DFT results

At the r2SCAN on r2SCAN+rVV10 geometries level, intact adsorbed aniline on am-HfO2 with a surface F concentration of 6.7 at./nm² (coverage 0.84 per nm²) (remark: one small patch, and a learned potential made the glass; the surface is metastable, as it has a lower form) shows an adsorbate-induced VL shift vs. the surface before adsorption of -0.91 eV. At the ωB97M-V//ωB97X-D3(BJ) level, the TiBr2⁻ + Cl dissociation channel of electron attachment to an isolated TiClBr2 molecule (remark: not checked against measurements; a ground state's spin is unsure) shows a reaction threshold energy from thermochemistry at 0 K of 2.90 eV.